* CdHg3Se4 (I-42m): SOGGA volume 28.5 Å3/atom